[PBEsol] CoPd4Ni2Cu [No. 99] (remark: without LO-TO splitting): highest zone-center phonon frequency = 253 cm-1
[PBEsol] UAsS [No. 139] (remark: without LO-TO splitting): highest zone-center phonon frequency = 286 cm-1
[SevenNet-0+D3(BJ) (machine-learned potential)] SnAs2O7 [No. 176] (remark: without LO-TO splitting): highest zone-center phonon frequency = 1008 cm-1
[PET-MAD-S 1.6 (machine-learned potential)] KHg2F5 [No. 71] (remark: without LO-TO splitting): highest zone-center phonon frequency = 433 cm-1